Calculations on YAlSe3 (R3m) (bands: hse06, direction: fastest, kelvin: 300, field: 100, length: 50) with ensemble Monte Carlo (on r²SCAN's valleys corrected by HSE06) yield a peak electron drift velocity of 1.39 10⁷ cm/s, a field strength at which the electron drift velocity rises to 90% of its maximum of 50 kV/cm, a drop in electron drift velocity from its peak to its value at twice the peak field of 9 %, an electron drift velocity under an applied field of 100 kV/cm of 1.35 10⁷ cm/s, an average energy per electron in an electric field of 100 kV/cm of 0.280 eV and an average electron velocity over the first 50 nm at 100 kV/cm of 1.76 10⁷ cm/s. With ensemble Monte Carlo (on r²SCAN's valleys corrected by HSE06), we obtain for orthorhombic Hg1 Mg1 Se2 (Pmn21) a peak electron drift velocity of 1.70 10⁷ cm/s, a field strength at which the electron drift velocity rises to 90% of its maximum of 26 kV/cm, a μe along the field (Monte Carlo) of 650 cm2/V·s and an average electron velocity over the first 50 nm at 100 kV/cm of 3.09 10⁷ cm/s. With ensemble Monte Carlo (on r²SCAN's valleys corrected by HSE06), we obtain for tetragonal Be1 Hg1 Te2 (I-42d) (bands: hse06, direction: fastest, kelvin: 300, field: 100, length: 50) a peak electron drift velocity of 0.76 10⁷ cm/s, a field strength at which the electron drift velocity rises to 90% of its maximum of 63 kV/cm, a drop in electron drift velocity from its peak to its value at twice the peak field of 7 %, an electron drift velocity under an applied field of 100 kV/cm of 0.76 10⁷ cm/s, an average energy per electron in an electric field of 100 kV/cm of 0.262 eV and an average electron velocity over the first 50 nm at 100 kV/cm of 1.16 10⁷ cm/s.